DFT results

formula & symmetry & case & theory & remark & isotropic ¹¹⁵In hyperfine coupling a [MHz] & axial ¹¹⁵In hyperfine coupling b (A∥ = a + 2b) [MHz] \\
\hline
InGaZnO4 & P2/m & Os on Ga's site, Ga and Zn ordered in rows, charge +2, spin 1/2, about Cs symmetry, nucleus: In with 6 O at 2.15 to 2.28 Å, 3.72 Å from the atom with the most spin & DD-PBE0 on HSE06 geometries & the isotropic part lacks core polarization & -5.71 & -0.11 \\
c-In2O3 & - & C-vacancy pair (C_O–V_O), charge +1, spin 1/2, about C1 symmetry, nucleus: In with 1 C at 2.11 Å and 4 O at 2.11 to 2.26 Å, 2.11 Å from the atom with the most spin & DD-PBE0 on HSE06 geometries & this charge is never the stable one; the isotropic part lacks core polarization & -317 & 4.68 \\